Computed values

Crystal, Space group, Method, Density-of-states mass of conduction electrons [mₑ], Effective density of states in the conduction band at room temperature [per cm³], gap to the next-higher conduction band [eV], mh* [mₑ], mh* (DOS) [mₑ], Valence band effective density of states Nv at room temperature [per cm³]
YWO4Br, C2/m, r²SCAN, 1.5, 4.5e+19, 0.43, 1.0, 8.1, 5.8e+20